Computed values

WSi2(112) (tetragonal, Si termination) with Cu on one top-plane Si site was studied in BEEF-vdW on rescaled rev-vdW-DF2 geometries (remark: the same calculation in rev-vdW-DF2 missed its lab check on pure metals), where its substitution energy (Cu taken from solid Cu, Si returned to solid Si) equals 0.45 eV and its segregation energy (from the like site 4.4 Å deep, negative if this site is favored) equals -1.15 eV. O in place of one Al atom in the top plane of the Al-terminated Al3Ta(110) surface (O relaxes off the site) was studied in rev-vdW-DF2 (remark: this method missed its lab check on pure metals), where its substitution energy (O taken from gaseous H2O minus H2, Al returned to solid Al) equals 0.21 eV and its segregation energy (from the like site 5.3 Å deep, negative if this site is favored) equals -1.94 eV. Within r²SCAN+rVV10 on rescaled rev-vdW-DF2 geometries, C in place of one N atom 2.4 Å below the N-terminated ε-TaN(10-11) surface (remark: the same calculation in rev-vdW-DF2 missed its lab check on pure metals) is found to have a substitution energy (C taken from gaseous CH4 minus 2 H2, N returned to gaseous NH3 minus 3/2 H2) of 1.86 eV. substitutional Mo on one Si site 3.1 Å below the Si-terminated C54-TiSi2(111) surface (axes a < b < c) was studied in BEEF-vdW on rescaled rev-vdW-DF2 geometries (remark: the same calculation in rev-vdW-DF2 missed its lab check on pure metals; the clean surface is partly reconstructed), where its substitution energy (Mo taken from solid Mo, Si returned to solid Si) equals 1.09 eV and its segregation energy (from the like site 4.4 Å deep, negative if this site is favored) equals -0.54 eV. a single Ga-for-Co substitution 4.1 Å under the mixed Al–Co termination of CoAl(110) was studied in rev-vdW-DF2 (remark: this method missed its lab check on pure metals), where its substitution energy (Ga taken from gaseous GaH3 minus 3/2 H2, Co returned to ferromagnetic solid Co) equals 0.59 eV. I in place of one Si atom 3.1 Å below the Si-terminated PtSi(011) surface (axes b < a < c) was studied in r²SCAN+rVV10 on rescaled rev-vdW-DF2 geometries (remark: the same calculation in rev-vdW-DF2 missed its lab check on pure metals), where its substitution energy (I taken from gaseous HI minus ½ H2, Si returned to solid Si) equals 4.14 eV and its segregation energy (from the like site 5.1 Å deep, negative if this site is favored) equals 0.15 eV. Within r²SCAN+rVV10 on rescaled rev-vdW-DF2 geometries, substitutional Hf at the Ir site 0.6 Å below the Si-terminated IrSi(011) surface (axes b < a < c, Hf relaxes off the site) (remark: the same calculation in rev-vdW-DF2 missed its lab check on pure metals) is found to have a substitution energy (Hf taken from solid Hf, Ir returned to solid Ir) of 0.20 eV. Br in place of one N atom 4.3 Å below the TiN(100) surface was studied in RPBE on rescaled rev-vdW-DF2 geometries (remark: the same calculation in rev-vdW-DF2 missed its lab check on pure metals), where its substitution energy (Br taken from gaseous HBr minus ½ H2, N returned to gaseous NH3 minus 3/2 H2) equals 6.35 eV.